DFT results

Within hybrid DFT (HSE06), CuEuPrS₃ [Pnma, no. 62] (remark: 4f levels left out) is found to have a calculated direct band gap of 1.18 eV.
PbTe₃ [P4/nmm, no. 129] was studied in r²SCAN+rVV10, where its incompressibility equals 48 GPa.
Within DFT (r2SCAN), O₃PbZr [Pba2, no. 32] is found to have an effective mass of electrons of 0.38 m_e.
Within DFT (r2SCAN), N₇Th₂U₂ [Fd-3m, no. 227] is found to have a reflectance at 450 nm of 38 %, a reflectance at 550 nm of 31 %, a reflectance at 633 nm of 27 % and a reflectance at 650 nm of 26 %.
Sc5Co2Sb [I4/mcm] was studied in DFT (r2SCAN), where its dNN(Co–Co) equals 2.27 Å, its nearest-neighbour bond length d(Sc–Co) equals 2.72 Å and its nearest-neighbour bond length d(Sc–Sb) equals 3.01 Å.
Within DFT (r2SCAN), ErMn₁₂ [I-4m2, no. 119] is found to have an optical absorption per unit volume of a small spherical particle in water between 400 and 700 nm of 14 μm²/μm³ and an optical absorption per unit volume of a small spherical particle in water between 700 and 1350 nm of 4.6 μm²/μm³.
PbCuAs2O7 [P21/c] was studied in hybrid DFT (HSE06), where its size of the largest magnetic moment inside any copper atomic sphere equals 0.77 Bohr magnetons.
Within DFT (r2SCAN), Au₂Ba₂Pt [C2/m, no. 12] is found to have an interband contribution to ε2 at 3 eV of 9.1 and an interband contribution to ε2 at 5 eV of 4.9.
Ba₃Cl₄F₄Sr [P4mm, no. 99] was studied in DFT (r2SCAN), where its V/N equals 22.5 Å3/atom.
Within r²SCAN shifted to the HSE06 gap, Na₂O₄U [Pccn, no. 56] is found to have a direct-transition absorption onset at α = 1 × 10⁴ cm⁻¹ of 4.44 eV, a calculated absorption onset relative to the band gap of 0.47 eV, a direct-transition absorption onset at α = 10 × 10⁴ cm⁻¹ of 4.66 eV, an absorption coefficient at 589 nm from direct transitions of 0.00 per μm and a η_max of an ideal 0.5 μm thick solar cell (direct transitions only) of 0.0 %.
Within DFT (r2SCAN), IrO₆RhTa [P4₂nm, no. 102] is found to have a bulk-to-shear modulus ratio of 2.82, a speed of sound (longitudinal) of 6.41 km/s, a S-wave velocity VS of 3.14 km/s, an average sound velocity of 3.53 km/s, a Debye characteristic temperature of 472 K and a minimum phonon thermal conductivity of 1.4 W/(m K).
Ag₃LiNp₂S₆ [C2/m, no. 12] was studied in DFT (r2SCAN), where its effective electron mass in the b direction equals 6.1 m_e, its effective electron mass at 14° to the [101] direction equals 20 m_e and its effective electron mass at 24° to the [10−1] direction equals 39 m_e.